Computed values

Calculations on Al1 B1 N2 (space group P2₁/c) with r2SCAN yield a volume of 9.6 Å³/atom.